Task: estimate the r2SCAN+rVV10 result for Ba3Lu4O9 (#146).
Answer: magnetization M 0.00 μB/atom

Task: estimate the DFT (r2SCAN) result for LiLuS2 (R-3m).
Answer: magnetization M 0.00 μB/atom

Q: What does DFT-PBEsol give for Ti3GaC4 (#221)?
A: The magnetization M is 0.00 μB/atom.

Task: estimate the DFT (r2SCAN) result for β-Al2TiO5 (Cmcm).
Answer: magnetization M 0.00 μB/atom

Q: What does optB86b-vdW give for ScInTe3 (#160)?
A: The magnetization M is 0.00 μB/atom.

Task: estimate the DFT (r2SCAN) result for HfTe (#187).
Answer: magnetization M 0.00 μB/atom

Q: What does r2SCAN+rVV10 give for Au3PTe4 (#31)?
A: The magnetization M is 0.00 μB/atom.

Q: What does DFT (r2SCAN) give for K2HfTe3 (C2/m)?
A: The magnetization M is 0.00 μB/atom.

Task: estimate the DFT (r2SCAN) result for AgBC4N4 (P-43m).
Answer: magnetization M 0.00 μB/atom

Q: What does r2SCAN+rVV10 give for Mg4Te3Se (Pmn21)?
A: The magnetization M is 0.00 μB/atom.

Task: estimate the r2SCAN+rVV10 result for MgAu2GeSe4 (#82).
Answer: magnetization M 0.00 μB/atom

Task: estimate the r2SCAN+rVV10 result for K2Mo2O7 (#2).
Answer: magnetization M 0.00 μB/atom

Q: What does DFT (r2SCAN) give for MgBeSn2P4 (#82)?
A: The magnetization M is 0.00 μB/atom.

Q: What does DFT (r2SCAN) give for Mg3WO6 (#14)?
A: The magnetization M is 0.00 μB/atom.

Task: estimate the DFT (r2SCAN) result for Hf7N8 (#2).
Answer: magnetization M 0.00 μB/atom

Task: estimate the DFT (r2SCAN) result for KHf3Te6 (#164).
Answer: magnetization M 0.00 μB/atom

Q: What does DFT (r2SCAN) give for TmTaB4 (#55) (remark: 4f moments left out)?
A: The magnetization M is 0.00 μB/atom.

Q: What does DFT (r2SCAN) give for MgMo3S4 (#2)?
A: The magnetization M is 0.00 μB/atom.

Q: What does DFT (r2SCAN) give for Pb4Hf3TeO13 (#160)?
A: The magnetization M is 0.00 μB/atom.

Task: estimate the DFT (r2SCAN) result for BiAuO2 (#11).
Answer: magnetization M 0.00 μB/atom

Q: What does DFT-PBEsol give for HfZr3O (#221)?
A: The magnetization M is 0.00 μB/atom.

Q: What does r2SCAN+rVV10 give for Zn3BeTe4 (#121)?
A: The magnetization M is 0.00 μB/atom.

Task: estimate the r2SCAN+rVV10 result for In2AlN3 (Cmc21).
Answer: magnetization M 0.00 μB/atom

Q: What does DFT (r2SCAN) give for KPd5As3 (#63)?
A: The magnetization M is 0.00 μB/atom.